First-principles data

[ωB97M-V//ωB97X-D3(BJ)] gas-phase ligand exchange Pt(MeCp)(CH3)3 + Si2H6 → PtH(MeCp)(CH3)2 + CH3SiH2SiH3 (remark: not checked against measurements): ΔH_rxn at 298 K = -54.6 kJ/mol, free enthalpy of reaction ΔrG at 100 °C and 1 bar = -60.7 kJ/mol, free enthalpy of reaction ΔrG at 200 °C and 1 bar = -62.6 kJ/mol, free enthalpy of reaction ΔrG at 300 °C and 1 bar = -64.5 kJ/mol, free enthalpy of reaction ΔrG at 400 °C and 1 bar = -66.5 kJ/mol
[ωB97M-V//PBE0-D3(BJ)] the gas-phase reaction GaH2(OEt) → GaH3 + MeCHO (remark: not checked against measurements): enthalpy of reaction at 298 K = 124.0 kJ/mol, reaction free energy at 298 K and 1 bar = 81 kJ/mol, reaction free energy at 500 K and 1 bar = 51 kJ/mol, reaction free energy at 700 K and 1 bar = 22 kJ/mol
[optB88-vdW//PBE0-D3(BJ)] gas-phase reaction SiCl2F2 → SiClF2 + Cl: enthalpy of reaction at 298 K = 454.1 kJ/mol
[CCSD(T)//PBE0-D3(BJ)] the gas-phase reaction AsH2(OtBu) → AsH + tBuOH (remark: not checked against measurements): enthalpy of reaction at 298 K = 120.0 kJ/mol
[RPBE//PBE0-D3(BJ)] gas-phase reaction Al(dmap)Cl2 → AlCl2 + dmap, dmap: 1-dimethylamino-2-propoxide (remark: not checked against measurements): enthalpy of reaction at 298 K = 462.2 kJ/mol
[PBE0-D3(BJ)//ωB97X-D3(BJ)] gas-phase silylation reaction MoCl₅ + Si₂H₆ → Mo(SiH₃)Cl₄ + SiH₃Cl (remark: not checked against measurements): ΔH_rxn at 298 K = -50.2 kJ/mol
[r2SCAN+rVV10//PBE0-D3(BJ)] gas-phase reaction HCN → CN + H: enthalpy of reaction at 298 K = 519.9 kJ/mol
[r2SCAN-D4//PBE0-D3(BJ)] gas-phase reaction SiH3(NHEt) → SiH4 + HN=CHMe (remark: not checked against measurements): enthalpy of reaction at 298 K = 130.7 kJ/mol
[r2SCAN-D4//ωB97X-D3(BJ)] gas-phase reaction Hf(N(CH3)2)3Cp + Si(NH2)4 → Hf(NHSi(NH2)3)(N(CH3)2)2Cp + HN(CH3)2, second reactant: a molecular model of an amino group; surface modeled: silicon nitride (remark: not checked against measurements; the new group bends back onto the metal, which a surface may not allow): ΔH_rxn at 298 K = -17.8 kJ/mol
[r2SCAN-D4//ωB97X-D3(BJ)] gas-phase formation of Mo(CH₃O)Cl₄ and HCl from MoCl₅ and CH₃OH by protonolysis (remark: the same calculation in ωB97M-V missed its lab check on transition metals' reaction enthalpies): ΔH_rxn at 298 K = -40.9 kJ/mol
[ωB97M-V//PBE0-D3(BJ)] gas-phase reaction Pb(NEt2)2 → Pb(NHEt)(NEt2) + C2H4 (remark: not checked against measurements): enthalpy of reaction at 298 K = 62.2 kJ/mol, reaction free energy at 298 K and 1 bar = 12 kJ/mol, reaction free energy at 500 K and 1 bar = -23 kJ/mol, reaction free energy at 700 K and 1 bar = -58 kJ/mol
[PW6B95-D3(BJ)//ωB97X-D3(BJ)] homogeneous gas reaction in which RuCl₂(CO)₂ oxidatively adds HCl to afford RuHCl₃(CO)₂ (remark: the same calculation in ωB97M-V missed its lab check on transition metals' reaction enthalpies): ΔH_rxn at 298 K = 67.3 kJ/mol
[r2SCAN-D4//ωB97X-D3(BJ)] ligand redistribution SiH₂Cl₂(g) + BH₃(g) → SiH₃Cl(g) + BH₂Cl(g) (remark: not checked against measurements): ΔH_rxn at 298 K = -7.3 kJ/mol
[CCSD(T)//PBE0-D3(BJ)] gas-phase reaction Si(CH3)3(N(CH3)2) → Si(CH2)(CH3)(N(CH3)2) + CH4 (remark: not checked against measurements): enthalpy of reaction at 298 K = 197.6 kJ/mol
[ωB97M-V//PBE0-D3(BJ)] gas-phase reaction Y(OiPr)3 → YH(OiPr)2 + Me2CO (remark: not checked against measurements): enthalpy of reaction at 298 K = 224.3 kJ/mol, reaction free energy at 298 K and 1 bar = 172 kJ/mol, reaction free energy at 500 K and 1 bar = 136 kJ/mol, reaction free energy at 700 K and 1 bar = 99 kJ/mol
[PBE0-D3(BJ)] gas-phase reaction SiMe3(OMe) + NH3 → SiMe2(NH2)(OMe) + CH4: enthalpy of reaction at 298 K = -62.9 kJ/mol, reaction entropy ΔSr (298 K, 1 bar) = -2 J/(mol K)